Computed values

Within DFT-PBEsol, Fe2Pt3Ni3 in Pmm2 (+1.6% biaxial strain in the (001) plane) is found to have a net magnetic moment μ of 1.20 Bohr magnetons per atom.
Li2TaOsO6 in R3 (+2.4% biaxial strain in the (0001) plane) was studied in DFT (LDA), where its net magnetic moment μ equals 0.14 Bohr magnetons per atom.
CdCo4O5 in I-4m2 was studied in HSEsol, where its net magnetic moment μ equals 1.20 Bohr magnetons per atom.
Within DFT-r2SCAN, Co2TeS2O8 in C2/c is found to have a net magnetic moment μ of 0.00 Bohr magnetons per atom.
Within DFT-PBE, CaLaRu2O6 in Fm-3m is found to have a net magnetic moment μ of 0.28 Bohr magnetons per atom.
Within DFT-PBEsol, Ti3InN4 in Pm-3m (on the lattice of Hf3InN4) is found to have a net magnetic moment μ of 0.00 Bohr magnetons per atom.
Ni4N in Pm-3m was studied in DFT-PBEsol, where its net magnetic moment μ equals 0.27 Bohr magnetons per atom.
Within DFT (LDA), HfTi2VO8 in Pm (+0.8% uniaxial strain along [100]) is found to have a net magnetic moment μ of 0.08 Bohr magnetons per atom.